B3LYP-D4/C-PCM with 12 explicit outer waters gives the [RuO2F2(H2O)2] species in an aqueous medium (S = 1 state in an octahedral environment) a mean bond length from Ru to F of 1.970 Å, a mean bond length from Ru to oxo of 1.708 Å, a mean bond length from Ru to water of 2.127 Å, a number of hydrogen bonds donated to the outer waters of 4 and a number of hydrogen bonds accepted from the outer waters of 2.

B3LYP-D4/C-PCM with 12 explicit outer waters predicts that aqueous [RuF3(OH)(H2O)2] (octahedral, triplet) has a mean bond length from Ru to F of 1.930 Å, a mean bond length from Ru to hydroxide of 1.925 Å, a mean bond length from Ru to water of 2.046 Å, a number of hydrogen bonds donated to the outer waters of 4 and a number of hydrogen bonds accepted from the outer waters of 5.

B3LYP-D4/C-PCM with 12 explicit outer waters predicts that the aqueous [RuF(H2O)5]⁺ ion (singlet state, octahedral geometry) has a mean bond length from Ru to F of 2.157 Å, a mean bond length from Ru to water of 2.152 Å, a number of hydrogen bonds donated to the outer waters of 10 and a number of hydrogen bonds accepted from the outer waters of 7.

B3LYP-D4/C-PCM with 12 explicit outer waters predicts that the aqueous [RuF(H2O)5]³⁺ ion (S = 1 state in an octahedral environment) has a mean bond length from Ru to F of 1.878 Å, a mean bond length from Ru to water of 2.006 Å, a number of hydrogen bonds donated to the outer waters of 10 and a number of hydrogen bonds accepted from the outer waters of 0.00.